Simulation summary

Y-Au-Ag compound Y₂AuAg₃ (P4mm, tetragonal) | DFT-PBEsol | E_f: -0.5 eV per atom
Mg-Sn compound MgSn₅ (Cmmm, orthorhombic) | DFT-HSE06 (remark: doubtful: it relaxed to a cell whose proportions differ from the given one's by over 8%) | E_f: 0.1 eV per atom
PtSe₂O₈ (C2/m, monoclinic) | MACE-MPA-0+D3(BJ) (machine-learned potential) | E_f: -0.6 eV per atom
sodium gold sulfide NaAuS₂ (Pmmm, orthorhombic) | PET-OMat-S (machine-learned potential) | E_f: -0.5 eV per atom